Calculations on the gas-phase ion-pair formation e⁻ + SbH2F → SbH2⁺ + F⁻ + e⁻ with r²SCAN-D4//ωB97X-D3(BJ) (remark: not checked against measurements) yield a thermochemical threshold Eth(0 K) of 9.87 eV.

Calculations on the aqueous equilibrium C6H11N3O2²⁺ ⇌ C6H10N3O2⁺ + H⁺ (ligand, in any protonation state: L-histidinate) with ωB97M-V/SMD//B3LYP-D4 with 12 explicit outer waters plus a DLPNO-CCSD(T) correction found without them (remark: the method's mean absolute error on like measurements is 1.0 log units) yield an acid dissociation constant (pKa) at 25 °C of 1.6.

Calculations on the gas-phase dissociative ionization e⁻ + MgEtCl → MgEt⁺ + Cl + 2 e⁻ with PBE0-D3(BJ)//ωB97X-D3(BJ) (remark: not checked against measurements) yield a thermochemical threshold Eth(0 K) of 11.23 eV.

Calculations on gas-phase Mo(CO)(NO) fragmentation yielding Mo(NO) and CO with B2GP-PLYP-D3(BJ)//ωB97X-D3(BJ) (remark: not checked against measurements; a ground state's spin is unsure; spin-contaminated) yield a bond cleavage energy at 0 K of 1.35 eV.

With ωB97X-D3(BJ), we obtain for gaseous HfO(OH)⁻ (singlet, anion of: hydroxooxohafnium) a zero-point energy of 0.399 eV.

Calculations on the complex formed by Si incorporated on the Hf sublattice and the O self-interstitial (Si_Hf–Oᵢ) in hafnium zirconate (HfZrO₄) (Pc, no. 7) (polar orthorhombic phase, Hf and Zr in alternate (001) planes, charge -2, on the O site with 2 Hf at 2.04 to 2.13 Å and 1 Zr at 2.17 Å and the O site with 2 Zr at 2.03 to 2.16 Å and 1 Hf at 2.13 Å) with DFT (r2SCAN) (remark: such values missed their lab check) yield an initial-state chemical shift of the oxygen 1s binding energy for one atom 2.7 Å from the centre of the defect, referenced to the perfect lattice of -0.07 eV, an initial-state chemical shift of the oxygen 1s binding energy for one atom 3.4 Å from the centre of the defect, referenced to the perfect lattice of -0.49 eV, an initial-state chemical shift of the oxygen 1s binding energy for one atom 4.0 Å from the centre of the defect, referenced to the perfect lattice of -0.78 eV, an O 1s binding energy shift from the defect-free crystal in the initial-state approximation, for one atom 4.1 Å from the defect centre (lower value of 2 site types at this distance) of -0.54 eV, an initial-state O 1s core-level binding energy shift relative to the pristine crystal for an atom 4.1 Å from the defect center (higher value of 2 inequivalent site types at that distance) of -0.46 eV and an initial-state chemical shift of the oxygen 1s binding energy for one atom 4.7 Å from the centre of the defect, referenced to the perfect lattice of -0.35 eV.

With ωB97X-D3(BJ), we obtain for the metathesis reaction TiBr₄ + AlCl₃ → TiBr₃Cl + AlBrCl₂ in the gas phase a distance between the Ti and Br atoms of the reacting bond in the first reactant of 2.30 angstrom, a Mayer bond order in reactant 1 of the Ti–Br bond involved in the reaction of 1.24, a q(Ti) (Hirshfeld, reactant 1) of 0.30 e, a d(Al–Cl) of the reacting bond in the second reactant of 2.07 angstrom, a BO_Mayer(Al–Cl) of the reacting bond in reactant 2 of 1.27 and an Al Hirshfeld charge (reactant 2) of 0.54 e.

Calculations on a surface Si atom (bonded to 3 O, and to C of the adsorbate; 1.4 Å below the adsorbate-free surface's top heavy atom) beside reacted MgCp2 (split into C5H5Mg (on O) and C5H5 (on Si)) on dehydrated amorphous SiO₂ with strained, exposed Si sites and 1.4 free OH/nm² (coverage 0.69 per nm²) with PBEsol ΔSCF on r²SCAN+rVV10 geometries (remark: its lab check passed, but had no case like this; one small patch, and a learned potential made the glass; the surface is metastable, as it has a lower form; other products may be lower) yield a Si 2p3/2 BE (vs. E_vac of the adsorbate-free surface, one-point calibration to experiment) of 108.01 eV and a Si 2p3/2 CLS relative to the substrate component of -0.56 eV.

With optB88-vdW//rev-vdW-DF2, we obtain for the decomposition of adsorbed Al(CH₃CH(CH₂)CH₃)Br to adsorbed AlBr and CH₃CH(CH₂)CH₃ on the Al/Sc termination of Al₃Sc(111) (remark: this method puts whole depositions too far uphill) a reaction energy at infinite separation of the adsorbed species of 0.48 eV.

Calculations on HN(CH3)2 adsorbed on Mo(321) with rev-vdW-DF2 (remark: this method missed its lab check on binding energies) yield a harmonic free energy of adsorption at 10 Pa and 200 °C of -0.18 eV, a harmonic free energy of adsorption at 10 Pa and 300 °C of 0.07 eV and a harmonic free energy of adsorption at 10 Pa and 400 °C of 0.31 eV.

Calculations on the gas-phase reaction W(OH)5 → W(OH)4 + OH with a collision-limit estimate on ωB97M(2)//PBE0-D3(BJ) (remark: not checked against measurements) yield a log10 of an upper bound on the high-pressure rate constant in s⁻¹ at 200 °C of -25.9, a log10 of an upper bound on the high-pressure rate constant in s⁻¹ at 300 °C of -18.3 and a log10 of an upper bound on the high-pressure rate constant in s⁻¹ at 400 °C of -12.9.

With LC-ωPBE-D3(BJ)/SMD//B3LYP-D4 with no outer waters, we obtain for [Co(H₂O)₆]³⁺(aq) + C₂H₇NO(aq) ⇌ [Co(C₂H₇NO)(H₂O)₄]³⁺(aq) + 2 H₂O (ligand, in any protonation state: ethanolamine) (remark: the same calculation in ωB97M-V/SMD missed its lab check; the method's mean absolute error on like measurements is 8.8 log units) a binding constant expressed as log10 K at 25 °C of 18.5.

Calculations on Cr incorporated on the Ga sublattice (Cr_Ga) in gallium mononitride (GaN) (charge +1, 2 unpaired electrons, no free-carrier scattering, 1e20 defects/cm³, 300 K, relaxation-time approximation) with PBEsol (partly with r²SCAN force constants) + T-matrix and Boltzmann transport (remark: the same calculation in r2SCAN missed its lab check on dopants that give free carriers; the defect's scattering is probably a little low; leaves out scattering by the defect's spin or reorientation; the change in the bonds probably reaches beyond the atoms calculated; from a small supercell, whose images affect the defect strongly) yield a frequency below which phonons contribute 50% of κL of 2.6 THz and a phonon MFP at 50% thermal conductivity accumulation of 550 nm.

With ωB97M-V/C-PCM//B3LYP-D4, we obtain for the aqueous oxidation of the Si-Si bond of SiH2(OH)-SiH2PH2 (a cluster model of phosphorus-doped silicon) by H2O2 (3 further explicit waters, etchant at 1 mol/L, multistep oxidation) (remark: this method missed its lab check; the change with temperature is unreliable) a log10(k_Eyring/s⁻¹) per bond at 80 °C with 1 mol/L etchant of -1.8.

With DFT (r2SCAN), we obtain for C on O's site next to Ti on Zr's site in monoclinic ZrO2 (P21/c) (charge -2, at a 4-fold site of O, C1 symmetry) (remark: the structure may be metastable in r2SCAN) a bond length r(C–Ti) in the defect centre of 1.886 angstrom and a total spin magnetic moment of 0 μB.

With scalar-relativistic ωB97M-V, we obtain for the carbon–chlorine neutral-atom pair in isolation (lowest electronic state found, relative to the separate atoms) (remark: not checked against measurements) an interatomic potential at 1.4 Å of -3.068 eV.